Formula  Space group  System  Theory  Result
Cd$_{3}$GeS$_{3}$Te  Amm2, #38  -  LDA  calculated smallest valence-to-conduction band gap at the same k-point 1.277 eV
Pd$_{7}$W  Fm-3m, #225  -  GGA-PBEsol  density of states within about 0.2 eV of the Fermi energy 1.010 states/eV per atom
NbSeSH  R3m, #160  -3% uniaxial deformation along [11-20]  r²SCAN  calculated smallest valence-to-conduction band gap at the same k-point 2.508 eV
Ga$_{2}$AlCo$_{2}$  P-3m1, #164  -  HSE  lowest zone-centre optic mode frequency (negative when imaginary) 158.9 cm⁻¹